Simulation summary

| Compound | System | Method | Remark | non-dissociative adsorption energy (negative if bound) [eV] |
|---|---|---|---|---|
| clean W(110) | tetrakis(dimethylamido)hafnium adsorbed on a full inhibitor layer of butyltrihydroxysilane (bound by Si(nBu)(OH)3 → SiC4H11O3* + ½ H2; 5.4 per nm²), 1.48 nm² cell | r2SCAN+rVV10 | not checked against measurements | -0.58 |
| OH-terminated amorphous HfO2 (6.7 OH nm⁻²) | tetrakis(dimethylamido)hafnium adsorbed on a full inhibitor layer of p-toluidine (bound by toluidine + OH* → C7H8N* + H2O; 4.2 per nm²), 1.19 nm² cell | r2SCAN+rVV10 | not checked against measurements; one patch of a glass that a learned potential made | -0.67 |
| bare (100) face of TiN | H2 adsorbed on a full inhibitor layer of 1-hexyne (bound by BuCCH → C6H9* + ½ H2; 5.6 per nm²), 1.78 nm² cell | optB88-vdW//r2SCAN+rVV10 | r2SCAN+rVV10 missed its lab check on layers' densities and losses | -0.31 |